First-principles data

hydroxylated monoclinic HfO2(-111), with 2.3 terminal OH and 2.3 bridging OH per nm², surface O atom (bonded to H and Hf, and to Si of the adsorbate; donating an H bond to O; 0.4 Å above the adsorbate-free surface's top heavy atom) beside reacted SiMe3(OMe) (split into C3H9Si (on O) and CH3O (on Hf)), coverage 0.76 per nm² | r2SCAN ΔSCF on r2SCAN+rVV10 geometries (remark: its lab check passed, but had no case like this; other products may be lower) | O 1s core-level binding energy (CLBE, from the surface's pre-adsorption vacuum level, aligned to one measured peak) 537.49 eV | ΔEB(O 1s) relative to the substrate line 2.28 eV | initial-state term of ΔEB(O 1s) relative to the substrate line 0.96 eV | final-state (screening) contribution to the O 1s binding energy shift from the substrate line 1.32 eV
Si (elemental silicon), In–Zn complex (In_Si–Zn_Si), charge 0, spin 1/2, about Cs symmetry, nucleus: Si with 4 Si at 2.36 to 2.37 Å, 3.82 Å from the atom with the most spin, mean of 2 alike | HSE06 hybrid DFT (remark: the cell is far too small for this state; the isotropic part lacks core polarization) | ²⁹Si HFC Axx (principal value of smallest magnitude) -2.12 MHz | intermediate-magnitude principal value of the ²⁹Si hyperfine tensor -2.29 MHz | ²⁹Si HF tensor principal value Aii (largest in magnitude) -10.4 MHz
reaction Al(N(CH3)2)(EtCp)* → Al(N(CH3)2)* + (EtCp)* on Al/Co-terminated CoAl(110) | rev-vdW-DF2 (remark: the program warned about an electronic state) | Al-C separation at the saddle point for the dissociating bond 3.02 Å | magnitude of the imaginary frequency at the transition state in the rigid-slab approximation 100 cm⁻¹ | net Bader charge on the adsorbate in the activated complex 0.46 e | E_ZPE(TS) − E_ZPE(IS) -0.02 eV
bare molybdenum(110), reaction [C5H14NSi]* + GaCl3 → Cl* + [C5H14NSi]GaCl2* at a full inhibitor layer of (dimethylamino)trimethylsilane (bound by SiMe3(NMe2) → SiC5H14N* + ½ H2; 2.0 per nm²), 1.54 nm² cell | optB88-vdW//r2SCAN+rVV10 (remark: not checked against measurements; other bonds change too) | energy change of reaction from isolated reactants to adsorbed products -3.98 eV
an isolated pair of neutral He and Sb atoms, lowest electronic state found, classical scattering by the repulsive part of the potential, by centre-of-mass energy | scalar-relativistic PBE0 (remark: not checked against measurements) | momentum transfer cross-section σmt at a collision energy of 100 eV 1.82 Å² | momentum transfer cross-section σmt at a collision energy of 300 eV 0.899 Å² | momentum transfer cross-section σmt at a collision energy of 1000 eV 0.363 Å² | momentum transfer cross-section σmt at a collision energy of 3000 eV 0.135 Å²
free-standing (001) slab of polar orthorhombic (Pca21) ZrO2 with 8 cation layers, polar axis c, with 2 H2O taken up on each face and 1 × (H⁺ taken off on the positive face and H⁺ added on the negative face) per 27 Å² cell | r2SCAN+rVV10 (remark: not checked against measurements; rough, as the bare film leaves this phase) | H2O adsorption energy per cell relative to the bare film (negative = favorable) -6.748 eV
InGaZnO4 (indium gallium zinc oxide) (P2/m), Ga vacancy defect, Ga and Zn ordered in rows, charge 0, spin 1/2, about C1 symmetry, nucleus: In with 6 O at 2.15 to 2.22 Å, 3.88 Å from the atom with the most spin | DD-PBE0 on HSE06 geometries (remark: the state is in doubt; the isotropic part lacks core polarization) | ¹¹⁵In isotropic hyperfine constant -3.41 MHz | ¹¹⁵In dipolar hyperfine coupling T (A∥ = A_iso + 2T) 0.31 MHz
amorphous In-Ga-Zn oxide (In:Ga:Zn = 5:1:6), Zn atom (bonded to 4 O; 3.58 Å from the defect) at an O vacancy holding one H (charge -1; as H on metal; the missing O was bonded to 1 In, 1 Ga and 2 Zn; nearest metals Zn at 2.0 Å, In at 2.1 Å, Zn at 2.3 Å, Ga at 2.4 Å and Zn at 2.9 Å) | HSE06 on r2SCAN geometries (remark: such values missed their lab check; a learned potential made the glass; it may ionize in a larger cell; metals trap two of the electrons, and in HSE06 such forms are almost never as stable as charge +1; the sign means little, as η is near 1) | ⁶⁷Zn quadrupolar coupling constant C_Q 10.3 MHz
amorphous indium gallium zinc oxide with an atomic ratio of In:Ga:Zn = 1:1:4, O atom (bonded to 2 In and 2 Zn at 2.01 to 2.22 Å), defect-free, quenched sample 1 | HSE06 on r2SCAN geometries (remark: such values missed their lab check; a learned potential made the glass) | ¹⁷O quadrupole coupling C_Q (eQV_zz/h) 2.32 MHz
AlN (P63mc), wurtzite structure, in shear on (0001) along [1-100], other stresses relaxed | RPBE (remark: the same calculation in r2SCAN missed its lab check) | ideal shear strength (ISS) taken as the first peak in true stress 19.6 GPa
Cl_i in a-In-Ga-Zn-O (In:Ga:Zn = 3:1:1), Fermi level at the conduction band minimum, against ½Cl2 | HSE06 (relaxed in HSE06) (remark: a learned potential made the glass; not checked against measurements) | std. dev. of formation energy over sites, q = -1 0.34 eV
surface reaction CNH2_ads → NH2_ads + C_ads at the Al/Sc-terminated (111) surface of Al3Sc | harmonic transition-state theory on optB88-vdW//rev-vdW-DF2 (remark: the same calculation in rev-vdW-DF2 missed its lab check on barriers) | log10(kf/s⁻¹) at 200 °C 2.1 | log10(kf/s⁻¹) at 300 °C 4.1 | log10(kf/s⁻¹) at 400 °C 5.6
the gas-phase protolysis Co(CH2CHCH2)(CO)3 + HCl → CoCl(CO)3 + CH3CHCH2 | PBE0-D3(BJ)//ωB97X-D3(BJ) (remark: the same calculation in ωB97M-V missed its lab check on activation energies) | ΔH‡(298 K) relative to separated reactants on the triplet surface 65.9 kJ/mol
CoSi2 (Fm-3m), fluorite-type structure, in compression along [100], other stresses relaxed | DFT (PBEsol) | true compressive stress at 12% compression 32.6 GPa
Ti substituting for Si at the coincidence interface of C54 TiSi2(001) with Si-terminated 3C-SiC(111), substituting for Si 1.1 Å from the interface plane, one antisite atom per 0.59 nm², matched at 3:7 surface cells, rotated by 10.7°, SiC strained by 1.6% and 1%, with a the shortest axis and c the longest | r2SCAN meta-GGA (remark: not checked against measurements; an idealized interface, with no sites tried inside the SiC) | E_seg relative to a substitutional site in bulk TiSi2 (negative if bound) -1.72 eV
intermediate IM1 of aqueous-phase Si-N bond hydrolysis facilitated by H2SO4 in the Si3N4 model cluster Si(NHSiH3)2F-NHSiH3, 3 further explicit waters, etchant at 1 mol/L, its parts already together, associative path; at this point: adduct | ωB97M-V/SMD//B3LYP-D4 | bond order (Wiberg) of the Si–N linkage to the departing fragment 0.51 | charge of the central Si in Knizia's intrinsic atomic orbital scheme 1.78 e | charge of the departing N atom in the intrinsic atomic orbital basis -0.94 e | Wiberg bond index of the newly formed Si–O bond 0.45
2H-molybdenum(IV) selenide (P63/mmc), substitutional Sb on the Mo site | r2SCAN+rVV10 with HSE06 band edges (remark: this method missed its lab check on levels) | 0–0 transition energy for electron capture starting from charge state 0 0.89 eV | lattice relaxation energy for electron capture by the 0 charge state 0.04 eV | photoluminescence linewidth at room temperature for recombination of a conduction-band electron with the defect in charge state 0 0.11 eV
one Al atom on free-standing pristine monolayer 1H-WSe2, at 6% biaxial tension, where it lands | r2SCAN+rVV10 (remark: this method missed its lab check) | out-of-plane distance from the centre plane of the sheet 3.33 Å
NiYGe2 (Cmcm), r2SCAN structure, axes a < c < b | r2SCAN + spin-orbit coupling | ballistic conductance per unit area across the (111) plane 0.543 ×10¹⁵ S/m²
an isolated pair of neutral Nb and Ta atoms, lowest electronic state found, relative to the separate atoms | scalar-relativistic ωB97M-V (remark: not checked against measurements; lacks spin-orbit coupling, which matters here) | potential energy of interaction with the atoms 1.1 Å apart 127.4 eV | potential energy of interaction with the atoms 1.2 Å apart 76.30 eV | potential energy of interaction with the atoms 1.3 Å apart 44.80 eV | potential energy of interaction with the atoms 1.4 Å apart 25.23 eV | potential energy of interaction with the atoms 1.5 Å apart 13.23 eV | potential energy of interaction with the atoms 1.6 Å apart 6.156 eV
intact O2 molecule in the interstitial space of amorphous In–Ga–Zn oxide (In/Ga/Zn = 1/4/1), at a site beside a void where it rests at charge 0 as a triplet O2 molecule, with O bonded to no metal, and O bonded to no metal, Fermi level at the conduction band minimum, against O2 gas | r2SCAN meta-GGA (remark: a learned potential made the glass; not checked against measurements, and a related check on crystals missed; without dispersion; one site in one model) | formation energy at charge 0 0.90 eV | formation energy at charge -1 0.21 eV | formation energy at charge -2 -0.07 eV
neutral V atom interacting with a neutral Rh atom in vacuum, lowest electronic state found, head-on collision, by centre-of-mass energy | scalar-relativistic Hartree-Fock (remark: not checked against measurements) | r_min at 10 eV 1.495 Å | r_min at 30 eV 1.264 Å | r_min at 100 eV 1.017 Å | r_min at 300 eV 0.802 Å | r_min at 1000 eV 0.596 Å | r_min at 3000 eV 0.4118 Å
In-Ga-O in the amorphous phase (In:Ga at. ratio 3:1), O atom (bonded to 4 In; 3.97 Å from the defect) at interstitial H (charge -1; as H on metal; nearest metals Ga at 1.5 Å, In at 2.3 Å, In at 2.5 Å, In at 3.3 Å and Ga at 3.4 Å) | r2SCAN meta-GGA (remark: such values missed their lab check; a learned potential made the glass; usually not the lowest form at this charge; includes a lasting rearrangement of the glass) | ¹⁷O quadrupole coupling C_Q (eQV_zz/h) -1.54 MHz | EFG asymmetry parameter η 0.79
[Ga(C2H3N3)(H2O)5]^3+ + C2H3N3 <=> [Ga(C2H3N3)2(H2O)4]^3+ + H2O (aqueous), ligand, in any protonation state: 1,2,4-triazole | ωB97M-V/SMD//B3LYP-D4 with no outer waters (remark: this method missed its lab check; the method's mean absolute error on like measurements is 8.1 log units) | lg K for complex formation at 25 °C 2.7 | standard Gibbs free energy of reaction at 25 °C -15.2 kJ/mol
4H-SiC (P63mc), Nb on C's site, 4H polytype, quasi-cubic (k) C site, charge +2, 1 unpaired electron, Nb relaxed off the site, no free-carrier scattering, 1e20 defects/cm³, averaged over directions | HSE06 (partly with r2SCAN force constants) + T-matrix and Boltzmann transport (remark: the same calculation in r2SCAN missed its lab check on dopants that give free carriers; the defect's scattering is probably a little low; leaves out scattering by the defect's spin or reorientation; from a small supercell, whose images affect the defect strongly) | lattice thermal conductivity (T = 300 K, boundary mean free path Λb = 20 nm) 20.5 W/(m K) | lattice thermal conductivity (T = 300 K, boundary mean free path Λb = 100 nm) 36.5 W/(m K) | lattice thermal conductivity (T = 300 K, boundary mean free path Λb = 1000 nm) 58.8 W/(m K)
the aqueous equilibrium [Cu(H2O)4]⁺ + C5H8NO2⁻ ⇌ [Cu(C5H8NO2)(H2O)] + 3 H2O, ligand, in any protonation state: L-prolinate | ωB97M-V/SMD//B3LYP-D4 with 12 explicit outer waters plus a DLPNO-CCSD(T) correction found without them (remark: the same calculation in ωB97M-V/SMD missed its lab check; the method's mean absolute error on like measurements is 2.3 log units) | lg K for complex formation at 25 °C 9.1
an O vacancy with 2 N in place of 2 O beside it near the interface of amorphous Al2O3 on amorphous InGa3Zn2O8, 0.3 Å into the amorphous InGa3Zn2O8 from interface 1 | r2SCAN meta-GGA (remark: one site in one model; one charge is only metastable; includes a wider rearrangement of the stack; the same calculation in HSE06 missed its lab check) | trap energy ET − EV for the +3/+2 transition, with respect to the a-InGa3Zn2O8 valence band 1.80 eV
second intermediate in the aqueous cleavage of the Si-Si bond of SiH2(OH)-SiH2OH (a cluster model of silicon) by water, 3 further explicit waters, in pure water, associative path; at this point: with the bond broken and a new group on the center | B3LYP-D4/C-PCM | Si–Si distance to the leaving group 4.119 Å
aqueous [Fe(C3H4N2)(OH)(H2O)4]⁺, octahedral, quintet, ligand bound by 1 ring N, protonated at ring N; ligand, in any protonation state: imidazole | ωB97M-V/SMD//B3LYP-D4 with no outer waters | IAO partial charge of Fe 1.39 e | intrinsic atomic orbital charge on the imidazole ligand 0.12 e | ⟨q_IAO⟩ of the H₂O ligands 0.06 e | IAO fragment charge of the hydroxido ligand -0.75 e | highest IAO charge on any H atom 0.432 e | Nα − Nβ on Fe 3.76
Ga-Zn-O in the amorphous phase (Ga:Zn at. ratio 5:1), Ga atom (with a share of the trapped electrons; neighbours O at 1.92, 1.92 and 1.93 Å; H at 2.15 Å; nearest metal Ga at 2.44 Å; 1.54 Å from the defect) at an O vacancy holding one H (charge -1; as H on metal; the missing O was bonded to 3 Ga; nearest metals Ga at 1.5 Å, Ga at 1.7 Å, Ga at 1.9 Å, Ga at 3.3 Å and Ga at 3.5 Å) | LAK on r2SCAN geometries (remark: such values missed their lab check; a learned potential made the glass; metals trap two of the electrons, and in HSE06 such forms are almost never as stable as charge +1) | ⁷¹Ga quadrupolar coupling constant C_Q -31.8 MHz | EFG asymmetry parameter η 0.08
bare W(110), reaction Ru(tmm)(CO)3 → C7H5O3Ru* + H* (by C-H scission; Ru(tmm)(CO)3 = tricarbonyl(trimethylenemethane)ruthenium) at a full inhibitor layer of butanethiol (bound by BuSH → C4H9* + S* + ½ H2; 2.7 per nm²), less one molecule per cell,, 1.48 nm² cell, gas at 10 Pa | transition-state theory on rev-vdW-DF2//r2SCAN+rVV10 (remark: not checked against measurements; a lower path may exist; from a constrained structure, not a true saddle; no path to this product was searched; other bonds change too; the inhibitors move aside, over an unknown barrier; the top may be a constrained point on the way into the layer; with estimated vibrations) | log10 of the net turnover frequency in s⁻¹ at 150 °C, neglecting competing reactions -18.8 | log10 of the net turnover frequency in s⁻¹ at 250 °C, neglecting competing reactions -12.7 | log10 of the net turnover frequency in s⁻¹ at 350 °C, neglecting competing reactions -8.5
H_i in a-In-Ga-Zn-O (In:Ga:Zn = 4:1:1), mean over samples | HISS + transition-state theory with r2SCAN prefactors (remark: a learned potential made the glass; the activation energy is too high, to judge by measurements) | log10 D (cm²/s) at 100 °C, EF at the CBM, with trapping in charge state -1 -21.4 | log10 D (cm²/s) at 200 °C, EF at the CBM, with trapping in charge state -1 -17.2 | log10 D (cm²/s) at 300 °C, EF at the CBM, with trapping in charge state -1 -14.4 | log10 D (cm²/s) at 400 °C, EF at the CBM, with trapping in charge state -1 -12.4